DFT results

Q: What does r²SCAN ΔSCF give for a Ta atom (bonded to 6 O at 1.87 to 2.18 Å; bonded to the added O; 3.2 Å into the amorphous Ta2O5 from the electrode's outer plane) at interstitial O (1.8 Å into the amorphous Ta2O5 from the electrode's outer plane) in a stack of TiN(001)/a-Ta2O5/TiN(001) MIM structure with 5.2 added oxygen atoms per nm² (remark: atoms' shifts narrowly missed their lab check; one small model of the interface; includes a wider rearrangement of the stack; a final state screened by an electron from the metal, up to 1 eV under the poorly screened one; the shift's zero is unsure by a few tenths of an eV)?
A: The ΔEB(Ta 4f) relative to the mean EB 3 to 5.5 Å from the metal in amorphous Ta2O5 without the defect is -0.19 eV.

Q: What does DFT-r2SCAN give for an interstitial O atom in trigonal Al3Pt2 [P-3m1] (displacing one Pt atom from its lattice site) (remark: not checked against measurements; a lower pair with a displaced host atom isn't counted)?
A: The formation energy relative to the most stable O site in the extreme Pt-rich limit, where a native defect has zero formation energy is 0.00 eV, the formation energy relative to the most stable O site in the extreme Al-rich limit, where a native defect has zero formation energy is 1.98 eV and the formation energy above that of the most favorable O site, for chemical potentials at the middle of their allowed range is 0.68 eV.